Calculated properties

Formula & System & Theory & Remark & VBO (SnSe$_2$ − polar layer) [eV] & E$_v$ of SnSe$_2$ (vacuum level below the polar layer set to zero) [eV] & Vacuum-aligned CBM of SnSe$_2$ (vacuum reference below the polar layer) [eV] \\
\hline
heterobilayer with SnSe$_2$ on top of polar CuBiP$_2$Se$_6$ & cells: √3×√3 on 1×1, rotation: 30°, strained to fit: polar layer, its dipole: toward SnSe$_2$, its contact side: with Cu & r2SCAN+rVV10 & not checked against measurements & -0.483 & -6.493 & -5.351 \\